Calculated properties

gaseous SiH3Ph (name: phenylsilane) was studied in binary-encounter-Bethe (BEB) theory on G0W0 levels//ωB97X-D3(BJ) (remark: not checked against measurements), where its electron energy at the peak of the ionization cross section equals 68 eV.
Within binary-encounter-Bethe (BEB) theory on Hartree-Fock orbitals with an ωB97M-V threshold, gaseous As(SMe)3 (name: tris(methanethiolato)arsine) (remark: not checked against measurements) is found to have an electron energy at the peak of the ionization cross section of 64 eV.
gaseous styrene was studied in binary-encounter-Bethe (BEB) theory on G0W0 levels//ωB97X-D3(BJ) (remark: not checked against measurements), where its electron energy at the peak of the ionization cross section equals 72 eV.
Within binary-encounter-Bethe (BEB) theory on G0W0 levels//ωB97X-D3(BJ), gaseous PH(tBu) (name: (tert-butyl)hydridophosphorus) (remark: not checked against measurements) is found to have an electron energy at the peak of the ionization cross section of 68 eV.
gaseous SiH(OH) (name: hydrido(hydroxo)silicon) was studied in binary-encounter-Bethe (BEB) theory on G0W0 levels//ωB97X-D3(BJ) (remark: not checked against measurements), where its electron energy at the peak of the ionization cross section equals 68 eV.
Within binary-encounter-Bethe (BEB) theory on G0W0 levels//ωB97X-D3(BJ), gaseous AlI (name: aluminium monoiodide) (remark: not checked against measurements) is found to have an electron energy at the peak of the ionization cross section of 47 eV.
Within binary-encounter-Bethe (BEB) theory on G0W0 levels//ωB97X-D3(BJ), gaseous S2Cl2 (name: disulfur dichloride) (remark: not checked against measurements) is found to have an electron energy at the peak of the ionization cross section of 66 eV.
gaseous AsHEt (name: ethylhydridoarsenic) was studied in binary-encounter-Bethe (BEB) theory on G0W0 levels//ωB97X-D3(BJ) (remark: not checked against measurements), where its electron energy at the peak of the ionization cross section equals 64 eV.
gaseous GeH2Me (name: dihydrido(methyl)germanium) was studied in binary-encounter-Bethe (BEB) theory on G0W0 levels//ωB97X-D3(BJ) (remark: not checked against measurements), where its electron energy at the peak of the ionization cross section equals 60 eV.
Within binary-encounter-Bethe (BEB) theory on G0W0 levels//ωB97X-D3(BJ), gaseous AlCl(NMe2)2 (name: chlorobis(dimethylamido)aluminium) (remark: not checked against measurements) is found to have an electron energy at the peak of the ionization cross section of 72 eV.
Within binary-encounter-Bethe (BEB) theory on G0W0 levels//ωB97X-D3(BJ), gaseous Te(NCO)2 (name: bis(isocyanato)tellurium) (remark: not checked against measurements) is found to have an electron energy at the peak of the ionization cross section of 80 eV.
gaseous SeOCl2 (name: dichlorooxoselenium) was studied in binary-encounter-Bethe (BEB) theory on G0W0 levels//ωB97X-D3(BJ) (remark: not checked against measurements), where its electron energy at the peak of the ionization cross section equals 74 eV.
gaseous InH3(PH3) (name: trihydrido(phosphine)indium) was studied in binary-encounter-Bethe (BEB) theory on G0W0 levels//ωB97X-D3(BJ) (remark: not checked against measurements), where its electron energy at the peak of the ionization cross section equals 65 eV.
Within binary-encounter-Bethe (BEB) theory on G0W0 levels//ωB97X-D3(BJ), gaseous InMe2(OSiH3) (name: dimethyl(siloxo)indium) (remark: not checked against measurements) is found to have an electron energy at the peak of the ionization cross section of 74 eV.
Within binary-encounter-Bethe (BEB) theory on G0W0 levels//ωB97X-D3(BJ), gaseous AsH(SiH3) (name: hydrido(silyl)arsenic) (remark: not checked against measurements) is found to have an electron energy at the peak of the ionization cross section of 55 eV.
gaseous In(NEtMe)2 (name: bis(ethylmethylamido)indium) was studied in binary-encounter-Bethe (BEB) theory on G0W0 levels//ωB97X-D3(BJ) (remark: not checked against measurements), where its electron energy at the peak of the ionization cross section equals 72 eV.
Within binary-encounter-Bethe (BEB) theory on G0W0 levels//ωB97X-D3(BJ), gaseous ZnH(SiH3) (name: hydrido(silyl)zinc) (remark: not checked against measurements) is found to have an electron energy at the peak of the ionization cross section of 66 eV.
Within binary-encounter-Bethe (BEB) theory on Hartree-Fock orbitals with an ωB97M-V threshold, gaseous Mg(NH2)(NHtBu) (name: amido(tert-butylamido)magnesium) (remark: not checked against measurements) is found to have an electron energy at the peak of the ionization cross section of 72 eV.
gaseous In(dmp) (name: (3-dimethylaminopropyl)indium) was studied in binary-encounter-Bethe (BEB) theory on G0W0 levels//ωB97X-D3(BJ) (remark: not checked against measurements), where its electron energy at the peak of the ionization cross section equals 70 eV.
Within binary-encounter-Bethe (BEB) theory on G0W0 levels//ωB97X-D3(BJ), gaseous ZnCl(NEt2) (name: chloro(diethylamido)zinc) (remark: not checked against measurements) is found to have an electron energy at the peak of the ionization cross section of 77 eV.
gaseous H2S (name: hydrogen sulfide) was studied in binary-encounter-Bethe (BEB) theory on G0W0 levels//ωB97X-D3(BJ) (remark: not checked against measurements), where its electron energy at the peak of the ionization cross section equals 62 eV.
gaseous GeH(NH2) (name: amidohydridogermanium) was studied in binary-encounter-Bethe (BEB) theory on G0W0 levels//ωB97X-D3(BJ) (remark: not checked against measurements), where its electron energy at the peak of the ionization cross section equals 61 eV.
Within binary-encounter-Bethe (BEB) theory on G0W0 levels//ωB97X-D3(BJ), gaseous c-C3F6O (name: hexafluoropropylene oxide) (remark: not checked against measurements) is found to have an electron energy at the peak of the ionization cross section of 118 eV.
gaseous SiMe2(SiH3) (name: dimethyl(silyl)silicon) was studied in binary-encounter-Bethe (BEB) theory on G0W0 levels//ωB97X-D3(BJ) (remark: not checked against measurements), where its electron energy at the peak of the ionization cross section equals 62 eV.
gaseous S(O)H2 (name: dihydridooxosulfur) was studied in binary-encounter-Bethe (BEB) theory on G0W0 levels//ωB97X-D3(BJ) (remark: not checked against measurements), where its electron energy at the peak of the ionization cross section equals 79 eV.
gaseous GeCl (name: chlorogermylidyne radical) was studied in binary-encounter-Bethe (BEB) theory on G0W0 levels//ωB97X-D3(BJ) (remark: not checked against measurements), where its electron energy at the peak of the ionization cross section equals 56 eV.
gaseous SbO(OH) (name: hydroxooxoantimony) was studied in binary-encounter-Bethe (BEB) theory on G0W0 levels//ωB97X-D3(BJ) (remark: not checked against measurements), where its electron energy at the peak of the ionization cross section equals 78 eV.
gaseous AlH(NiPr2) (name: (diisopropylamido)hydridoaluminium) was studied in binary-encounter-Bethe (BEB) theory on G0W0 levels//ωB97X-D3(BJ) (remark: not checked against measurements), where its electron energy at the peak of the ionization cross section equals 69 eV.
Within binary-encounter-Bethe (BEB) theory on G0W0 levels//ωB97X-D3(BJ), gaseous n-C4H10 (name: butane) (remark: not checked against measurements) is found to have an electron energy at the peak of the ionization cross section of 73 eV.
gaseous P(SMe)3 (name: tris(methanethiolato)phosphine) was studied in binary-encounter-Bethe (BEB) theory on G0W0 levels//ωB97X-D3(BJ) (remark: not checked against measurements), where its electron energy at the peak of the ionization cross section equals 62 eV.
Within binary-encounter-Bethe (BEB) theory on G0W0 levels//ωB97X-D3(BJ), gaseous GeCl3(NH2) (name: aminotrichlorogermane) (remark: not checked against measurements) is found to have an electron energy at the peak of the ionization cross section of 70 eV.
gaseous BF2(OH) (name: difluoro(hydroxy)borane) was studied in binary-encounter-Bethe (BEB) theory on G0W0 levels//ωB97X-D3(BJ) (remark: not checked against measurements), where its electron energy at the peak of the ionization cross section equals 110 eV.